LaPdSn$_{2}$ in Cmcm
functional: DFT (r2SCAN)
mean Bader charge (La): 1.53 e
mean Bader charge (Pd): -1.02 e
mean Bader charge (Sn): -0.26 e